Calculated properties

r2SCAN run on TiGaCl6, neutral Ti-site vacancy in a sheet, 32-atom cell, from the pure elements finished: formation energy E_f = 4.47 eV
PBE run on cubic Si7C in P-43m, neutral Si antisite on the C site, 32-atom cell, Si-rich finished: formation energy E_f = -0.09 eV
PBEsol run on Pt4SiGe3 in Pm, neutral Pt vacancy (site 3 of 4), 32-atom cell, from the pure elements finished: formation energy E_f = 1.53 eV
r2SCAN+D3(BJ) run on trigonal WMo3S4Se4 in P3m1, neutral Mo-site vacancy (site 3 of 3), 36-atom cell, from the pure elements finished: formation energy E_f = 6.04 eV
r2SCAN+rVV10 run on demicheleite-(Cl) (BiSCl) in Pnma, neutral Bi interstitial, 24-atom cell, from the pure elements (remark: doubtful: it includes the strain energy of another functional's geometry) finished: formation energy E_f = 2.65 eV
r2SCAN+rVV10 run on orthorhombic CdZnSiO4 in I212121, neutral Cd-site vacancy, 28-atom cell, from the pure elements (remark: doubtful: it includes the strain energy of another functional's geometry) finished: formation energy E_f = 6.26 eV
PET-OMat-S (machine-learned potential) run on monoclinic ScInAl2N4 in Pm, neutral Sc interstitial, 32-atom cell, from the pure elements finished: formation energy E_f = 2.46 eV
PBEsol run on InTe in Fm-3m, neutral In interstitial, 32-atom cell, In-rich finished: formation energy E_f = 1.91 eV
PBEsol run on cubic Hf3TiN4 in Pm-3m, neutral Hf-site vacancy, 32-atom cell, from the pure elements (remark: doubtful: it includes the strain energy of another functional's geometry) finished: formation energy E_f = 3.35 eV
MACE-MPA-0 (machine-learned potential) run on cubic NbMn2Al in Fm-3m, neutral Mn antisite on the Al site, 32-atom cell, from the pure elements finished: formation energy E_f = 1.32 eV
PBEsol run on MgGa2GeN4 in Pmm2, neutral Ga-on-Mg antisite, 32-atom cell, from the pure elements finished: formation energy E_f = 1.55 eV
PBEsol run on trigonal GaAlP2 in P3m1, neutral P antisite on the Al site, 36-atom cell, from the pure elements finished: formation energy E_f = 2.76 eV